Computed values

r²SCAN+rVV10 gives K3La2S6Sc (C2/m) a formation energy of -2.1 eV/atom.

r²SCAN gives Fe2SbY6 (Immm) a formation energy of -0.2 eV/atom.